Computed values

r2SCAN+rVV10 run on Cs3AsSe4 (Pnma) finished: splitting of the top two valence bands = 0.00 eV